Crystal  System  Theory  Result
transition state for the protolysis reaction PtF6 + (CH3)3CNH2 → Pt((CH3)3CNH)F5 + HF in the gas phase  via the spin-triplet route  ωB97X-D3(BJ)  bond-breaking Pt···F distance 2.62 Å; bond order (Mayer) of the Pt–F bond undergoing cleavage 0.17; bond-breaking H···N distance 1.61 Å; bond order (Mayer) of the H–N bond undergoing cleavage 0.12; forming Pt–N bond length 2.69 Å; Mayer bond order of the forming Pt-N bond 0.17
the reactant complex of the gas-phase ligand exchange Pt(CH3)2F4 + Al(CH3)3 → Pt(CH3)3F3 + Al(CH3)2F  singlet  ωB97X-D3(BJ)  r(Pt–F) of the scissile bond 1.97 Å; Mayer bond order for the platinum–fluorine bond that undergoes cleavage in the reaction 0.48; r(Al–C) of the scissile bond 1.98 Å; Mayer bond order for the aluminum–carbon bond that undergoes cleavage in the reaction 1.00; distance between the Pt and C atoms that become bonded in the reaction 4.19 Å; Pt-C MBO (bond formed on reaction) 0.00
PtF6 + SiH3N(CH3)2 → Pt(N(CH3)2)F5 + SiH3F (ligand exchange, gas phase)  -  ωB97X-D3(BJ)  R_Pt–F (reacting bond in reactant 1) 1.82 Å; Mayer bond order of the reacting Pt-F bond in the first reactant 0.93; Pt Hirshfeld charge (first reactant) 1.05 e; r(Si-N) for the reacting bond of reactant 2 1.72 Å; Mayer bond order (MBO) of the reactive Si–N bond in the second reactant 1.11; q(Si) (Hirshfeld, second reactant) 0.34 e